{"compound": "α-cristobalite SiO2(101) surface with 4.9 single silanol groups per nm²", "system": "band of the Si-O stretch of OH bonded to Si (mixed with the bend of OH bonded to Si; motion of the slab's own bonds; the higher in wavenumber of 2 such; 2 modes per cell) at the reacting site after the step Hf-O-H* + SiMe3(NMe2) → Hf-O-SiMe3* + HNMe2 (earlier: HfCl4 binds at O-H and loses Cl as HCl, then H2O replaces the grafted group's Cl with OH, releasing HCl (three times)), 1.6 nm² cell", "method": "PBEsol", "remark": "not checked against measurements; another conformer than in r2SCAN+rVV10; a dipole slope is far from the other methods'; the product may have lower forms; rough, from few k-points", "IR intensity per cell summed over both in-plane directions [km/mol]": 160}